DFT results

[hybrid DFT (HSE06)] strontium chromium tantalum oxide (Sr3CrTa2O9) in P-3m1: calculated gap of one spin = 4.32 eV
[hybrid DFT (HSE06)] cesium sodium scandium chloride (Cs3NaSc2Cl9) in P-3m1: calculated gap of one spin = 5.80 eV